Simulation summary

r2SCAN+rVV10 gives LiClO<sub>4</sub> (lithium perchlorate) [R-3, No. 148] a density of 2.10 g/cm³, an energy above competing phases of 82 meV/atom and a cohesive energy of 3.06 eV/atom. In experiments on LiClO4 (orthorhombic, Pnma), the density is 2.428 g/cm³.
r2SCAN+rVV10 gives Eu<sub>2</sub>PO<sub>3</sub>N [P-3m1, No. 164] a volume of 14.2 Å³/atom.
DFT-HSE06 gives SrWO<sub>4</sub> (strontium tungstate) [I-42m, No. 121] a computed least direct gap of 6.16 eV.
DFT-r2SCAN gives Ba<sub>2</sub>Be<sub>2</sub>O(BO<sub>3</sub>)<sub>2</sub> [P312, No. 149] a shear modulus of 25.4 GPa and a Young's modulus of 71 GPa.